[r²SCAN] trigonal bismuth scandium oxide (Bi2ScO6) [P321, #150]: calculated electronic band gap Eg with SOC included = 0.00 eV
[r²SCAN+U] trigonal zinc manganese fluoride (ZnMnF6) [P-31c, #163]: volume magnetization μ0M = 0.38 T [expt.: ZnMnF6 (LiSbF6 type, R-3): saturation moment per atom 0.359 μB (4.2 K, magnetization vs 1/H)]
[r²SCAN] MoNi2Ir [I-4m2]: real dielectric function ε1(633 nm) = 11, imaginary relative permittivity (2nk) at 633 nm = 37
[r²SCAN] monoclinic intermetallic Ba2Sr5Ca5 [C2/m, #12]: elastic constant C11 = 15.6 GPa, elastic constant C12 = 11.7 GPa, elastic constant C13 = 10.3 GPa, elastic constant C22 = 15.1 GPa, elastic constant C23 = 11.6 GPa, elastic constant C33 = 16.5 GPa
[r²SCAN] tetragonal CaCoPN [P4/nmm, #129]: DOS(EF) = 0.24 per eV per atom
[r²SCAN+U shifted to the HSE06 gap] orthorhombic chromium uranate [Pbcn, #60]: photon energy at which the direct absorption coefficient reaches 1 μm⁻¹ = 3.33 eV, calculated onset–gap separation (E_onset − E_gap) = 0.02 eV, photon energy at which the direct absorption coefficient reaches 10 μm⁻¹ = 3.46 eV, direct absorption coefficient at 589 nm = 0.00 per μm, limiting efficiency of a 0.5-micrometre-thick solar cell based on the direct absorption spectrum = 2.1 %
[r²SCAN] hexagonal intermetallic HfZn3 [P63/mmc, #194]: occupation n_5d per Hf atom = 4.1, centroid of the occupied Hf 5d PDOS (EF = 0) = -2.19 eV, occupation n_3d per Zn atom = 9.9, centroid of the occupied Zn 3d PDOS (EF = 0) = -7.59 eV
[r²SCAN+U shifted to the HSE06 gap] FePaGe2O8 [I-4m2]: n(E ⊥ c) at 589 nm = 2.13, refractive index for 589 nm light polarised parallel to the c-axis = 2.16
[r²SCAN+rVV10] triclinic MnC6H2O4N2·2H2O [P-1, #2]: average Bader volume of Mn = 10.5 Å³, average Bader volume of C = 7.3 Å³, average Bader volume of O = 16.5 Å³, average Bader volume of N = 13.4 Å³, average Bader volume of H = 2.8 Å³
[r²SCAN shifted to the HSE06 gap] monoclinic Cu3O2(BO3) [P21/c, #14]: RI at 589 nm (vibration direction 23° from a) = 1.87, n (E ∥ b, λ = 589 nm) = 1.63, refractive index at 589 nm at 20° to the c axis = 3.16
[r²SCAN+U] orthorhombic yttrium molybdenum oxide (YMoO3) [Pnma, #62]: electron density-of-states effective mass = 1.2 mₑ, 300 K effective density of conduction-band states NC = 3.2e+19 per cm³, splitting between the lowest CB and the next like-spin CB = 0.35 eV, hole effective mass mp* = 4.1 mₑ, m*_DOS,h = 5.6 mₑ, Nv at room temperature = 3.3e+20 per cm³
[r²SCAN shifted to the HSE06 gap+SOC] monoclinic uranyl iodate [P21/c, #14]: refractive index in the long-wavelength limit = 1.98, ε∞ = 3.90, real refractive index (589 nm) = 2.03, optical birefringence (λ → ∞) = 0.169, birefringence at 589 nm = 0.192, Abbe number = 26
[r²SCAN+rVV10] K4NaCuAs2 [P63/mmc]: atomic volume = 31.4 Å³ per atom
[r²SCAN shifted to the HSE06 gap] rhombohedral zinc oxide [R3m, #160]: refractive index in the long-wavelength limit = 1.95, ε∞ = 3.80, real refractive index (589 nm) = 2.06, optical birefringence (λ → ∞) = 0.007, birefringence at 589 nm = 0.002, photon energy at which the direct absorption coefficient reaches 1 μm⁻¹ = 2.50 eV [expt.: ZnO (P63mc): refractive index 2.02 (average, white pigment); ZnO (wurtzite, P63mc): electronic permittivity 3.7 (298 K); ZnO (zincite, P63mc): size of the birefringence 0.016 (at 589 nm, natural crystal, 99.63% ZnO)]
[r²SCAN] orthorhombic calcium indium tin nitride (Ca4InSnN2) [Amm2, #38]: occupation n_5s per In atom = 1.4, centroid of the occupied In 5s PDOS (EF = 0) = -5.26 eV, occupation n_5p per In atom = 2.3, centroid of the occupied In 5p PDOS (EF = 0) = -2.15 eV, occupation n_5s per Sn atom = 1.6, centroid of the occupied Sn 5s PDOS (EF = 0) = -7.15 eV
[r²SCAN+rVV10] Sn6As2TeSe3 [C2/m]: average Bader volume of Sn = 23.2 Å³, average Bader volume of As = 27.4 Å³, average Bader volume of Te = 34.1 Å³, average Bader volume of Se = 29.3 Å³
[HSE] orthorhombic intermetallic Fe2Co2Pt3 [Cmmm, #65]: calculated electronic band gap = 0.00 eV
[r²SCAN+rVV10] monoclinic manganese chromium selenide (Mn2CrSe6) [C2/m, #12]: incompressibility = 38 GPa
[r²SCAN] YNi2As2 [P4/nmm]: DOS(EF) = 0.33 per eV per atom
[r²SCAN] Y2ScNiCu2Al3 [Amm2]: Y 4d PDOS at EF (states/eV/Y atom) = 1.03, Sc 3d PDOS at EF (states/eV/Sc atom) = 1.16, Ni 3d PDOS at EF (states/eV/Ni atom) = 0.43, Cu 3d PDOS at EF (states/eV/Cu atom) = 0.11, Al 3p PDOS at EF (states/eV/Al atom) = 0.67
[r²SCAN+rVV10] Rb2TaCl4F2 [C2/m]: average Bader volume of Rb = 26.5 Å³, average Bader volume of Ta = 11.6 Å³, average Bader volume of Cl = 31.4 Å³, average Bader volume of F = 17.3 Å³
[r²SCAN] orthorhombic strontium chromium nitride (SrCrN3) [Cmcm, #63]: Sr 4d PDOS at EF (states/eV/Sr atom) = 0.028, Cr 3d PDOS at EF (states/eV/Cr atom) = 0.14, N 2p PDOS at EF (states/eV/N atom) = 0.074
[r²SCAN] rhombohedral barium ruthenium rhenium oxide (Ba4RuRe2O12) [R-3m, #166]: hull distance = 0.0 meV atom⁻¹, cohesive energy = 5.77 eV atom⁻¹, density = 7.77 g/cc, SOC-corrected formation energy = -2.419 eV atom⁻¹
[r²SCAN+rVV10] hexagonal cesium technetium phosphide (Cs6TcP4) [P63mc, #186]: maximum integrated spin magnetization within an atomic sphere = 0.18 μB
[r²SCAN] monoclinic intermetallic PtCu3Au [C2/c, #15]: shortest Cu–Cu bond length = 2.58 Å, NN Pt–Cu separation = 2.60 Å, NN Cu–Au separation = 2.65 Å
[r²SCAN] cubic intermetallic Sr11Ga4Sn3 [Fm-3m, #225]: density = 4.16 g/cc
[r²SCAN] tetragonal intermetallic Ta2Ni9Ga [P4/mmm, #123]: occupation n_4p per Ga atom = 2.7, centroid of the occupied Ga 4p PDOS (EF = 0) = -4.56 eV
[r²SCAN] DyTmO2(CN2) [P3m1]: ΔE(VB1–VB2) = 0.00 eV
[r²SCAN+U] MgMn3(P2O7)2 [P21/c]: magnetic moment per atom = 0.23 μB/atom
[r²SCAN+rVV10] orthorhombic In3BrCl5 [Cmmm, #65]: atomic volume = 30.9 Å³ per atom
[r²SCAN] monoclinic intermetallic Sr2Ca3Pt2 [C2/m, #12]: atomic volume = 31.4 Å³ per atom
[r²SCAN+U+rVV10] monoclinic Co(O2)F2 [P2/c, #13]: atomic volume = 13.6 Å³ per atom